Computed values

Task: estimate the r2SCAN result for KCl2 in No. 139.
Answer: theoretical minimum vertical band gap 2.946 eV

Q: What does r²SCAN+rVV10 give for PtTi2S3Se3 in No. 156?
A: The enthalpy of formation is -1.12 eV per atom.

Task: estimate the BEEF-vdW result for YPt2Li in No. 139.
Answer: enthalpy of formation -0.92 eV per atom

Task: estimate the B1WC result for Rb2H2S in No. 15 (with the lattice vectors of K2H2S).
Answer: theoretical bandgap energy 4.49 eV

Q: What does N12 give for CdAc2O4 in No. 139?
A: The hole effective mass (harmonic mean over directions) is 0.626 m₀.

Task: estimate the LDA result for La3YNi4 in No. 8.
Answer: near-Fermi-level density of states (DOS, window half-width ≈ 0.4 eV) 0.818 states/eV per atom

Task: estimate the PBEsol result for full-Heusler TaFe2Ga.
Answer: minimum optical phonon frequency ω_min at the Γ point (imaginary modes negative) 194.3 cm-1

Task: estimate the r2SCAN result for LiN3 (lithium azide) in No. 140.
Answer: enthalpy of formation -0.06 eV per atom
As measured, LiN3 (C2/m) has a formation enthalpy of 2.6 kcal/mol (298 K).

Task: estimate the r2SCAN result for ordered Mo0.25W0.75N2 in No. 187.
Answer: mass per unit volume 11.06 g/cm³, average nearest-neighbor distance 1.636 angstrom, a-axis length 5.819 angstrom, lattice constant c 3.888 angstrom, mean Mo–neighbor distance (6 nearest neighbors) 2.098 angstrom and mean W–neighbor distance (6 nearest neighbors) 2.083 angstrom

Q: What does r2SCAN give for wurtzite cadmium sulphide (uniaxially strained by +2% along [0001], zero transverse strain)?
A: The average nearest-neighbor distance is 2.560 angstrom, the distance from cadmium to the closest atom in its first coordination shell is 2.560 angstrom and the longest Cd–neighbour distance in the first coordination sphere is 2.572 angstrom.

Task: estimate the PBEsol result for BeCu2GeTe2Se2 in No. 5.
Answer: theoretical bandgap energy 0.00 eV

Q: What does WC give for GaAl2BAs4 in Amm2?
A: The enthalpy of formation is -0.16 eV per atom.